Calculated properties

* LiCe2TiO6 (space group P21/c): r2SCAN+U 2p-projected electron count per O site in the occupied bands 4.8, oxygen 2p band centre (filled states only, valence band top at zero) -3.73 eV
* Sr3Ni4Ir2 (space group C2/m): r²SCAN density of states at the Fermi level with spin-orbit coupling 0.58 per eV per atom